Calculated properties

Ge on Al's site next to Ge on Al's site in wurtzite AlN (P63mc) (charge -1, spin 1/2, about Cs symmetry, nucleus: N with 3 Al at 1.87 to 1.91 Å and 1 Ge at 2.01 Å, 2.01 Å from the atom with the most spin, mean of 2 alike) was studied in HSE (remark: this charge is never the stable one), where its smallest-magnitude principal value of the ¹⁴N hyperfine tensor equals 58.6 MHz, its intermediate-magnitude principal value of the ¹⁴N hyperfine tensor equals 58.8 MHz, its ¹⁴N hyperfine A-tensor eigenvalue with the largest absolute value equals 72.6 MHz and its core contribution to A_iso(¹⁴N) equals -3.57 MHz.